Calculated properties

## SnSi5C6 (space group Pmm2)
LDA results
direction-averaged hole mass m$_{h}$ (harmonic mean): 0.598 m₀
isotropic shear modulus μ (Hill approximation): 167.6 GPa
Hill-averaged Young's modulus: 398.3 GPa
polycrystalline Poisson's ratio ν (Hill average): 0.188
H$_{V}$ (empirical estimate): 25.31 GPa